DFT results

DFT (PBE) gives the (010) surface of HfTaNbC3 in Imm2 (6.7 Å film) a density of states within about 0.2 eV of the Fermi level of 0.217 states/eV per atom. MACE-MPA-0 (machine-learned potential) predicts that a neutral N vacancy (next to 3 Sn) in hexagonal Sn3Si3N8 in P-6 (28-atom cell, chemical potentials of the pure elements) (remark: doubtful: the cell's symmetry or starting geometry may have kept it from a lower structure) has a formation energy of 0.55 eV. DFT (PBEsol) predicts that monoclinic Mg6ZnCdO8 in Cm has an electron effective mass of 0.29 m_e. PBE+D3(BJ) gives the (10-10) surface of layered hexagonal aluminum nitride (11.5 Å thick) (remark: doubtful: it includes the strain energy of another functional's geometry) a surface energy of 2.32 J/m2. r2SCAN+rVV10 gives a B-for-N substitution (next to 6 Zr) in rhombohedral Hf2Zr2CN3 in R3m (1-in-12 replacement) a density of states within about 0.4 eV of the Fermi level of 0.266 states/eV per atom. SevenNet-0 (machine-learned potential) predicts that a neutral N vacancy (site 1 of 6) in trigonal Hf3ZrNb2N6 in P3m1 (36-atom cell, chemical potentials of the pure elements) has a formation energy of 3.35 eV. PET-OMat-S (machine-learned potential) predicts that a neutral Sb-on-Se antisite defect (site 2 of 4) in trigonal Bi3Sb3Se4S2 in P3m1 (36-atom cell, chemical potentials of the pure elements) (remark: doubtful: it includes the strain energy of another functional's geometry) has a formation energy of 1.12 eV. HSE06@PBE predicts that the (0001) surface of rhombohedral indium oxide (9.8 Å thick) has a calculated smallest direct gap of 2.641 eV. Experiment gives bulk In2O3 (bixbyite, Ia-3) an optical gap of 3.71 eV. optB86b-vdW predicts that monoclinic NbW2S6 in Cm (remark: doubtful) has a density of states within about 0.4 eV of the Fermi level of 0.313 states/eV per atom. HSE03 gives antifluorite lithium sulfide a calculated band gap of 4.14 eV. DFT (PBE) gives the (001) surface of cubic cadmium selenide (CdSe) in Fm-3m (8.6 Å thick) a surface energy of 0.23 J/m2. PET-MAD-S 1.6 (machine-learned potential) gives the (0001) surface of 4H-germanium (13.4-Å-thick slab passivated with hydrogen) a surface energy relative to the bulk and H2 molecules of 0.345 J/m². HSE06 hybrid DFT gives an As-for-Se substitution (next to 3 Cd and 1 Mg) in rhombohedral MgCd2ZnSe4 in R3m (25% As doping) a calculated gap between filled and empty levels of 0.000 eV. PBE+D3(BJ) predicts that the (111) surface of cubic gold (Au) in Fm-3m (18.8 Å thick) (remark: doubtful: it includes the strain energy of another functional's geometry) has a surface energy of 1.30 J/m2. In experiments on Au (fcc, Fm-3m), the mean surface energy is 1.4 J/m². DFT (PBEsol) gives the (11-20) surface of hexagonal VSnH in P-6m2 (6.5 Å thick) a work function of 4.20 eV. PBE+D3(BJ) gives a sheet of Mg2CaCl6 in C2/m (1 layer) a cleavage energy of 0.19 J/m2.